Simulation summary

antipolar orthorhombic (Pbca) ZrO2 with N on 3.12% of the anion sites and compensating vacancies on 1.56% of the O sites, clamped to the polar phase's (111) plane at -2% biaxial strain, in its own lowest orientation, Zr32O61N2 cell / r²SCAN+rVV10 / mean Bader charge of Zr 2.67 e / mean Bader charge of O -1.34 e / mean Bader charge of N -1.68 e
antipolar Pbca-ZrO2 with 3.12% O-site vacancies that are not charge-compensated, clamped to the polar phase's (001) plane at 0% biaxial strain, in its own lowest orientation, Zr32O62 cell / r²SCAN+rVV10 / mean Bader charge of Zr 2.61 e / mean Bader charge of O -1.35 e